DFT results

When the removal of one surface atom as GaBr3(g) on GaN(10-10) terminated by one NH2 per top Ga and one H per top N, after NH2→Br substitution of 4.1 per nm² (0.99 nm² slab cell) is calculated with rev-vdW-DF2//r2SCAN+rVV10 (remark: not checked against measurements; an upper bound), the minimum removal energy over the sites sampled, any ligands coming from the surface is 8.22 eV.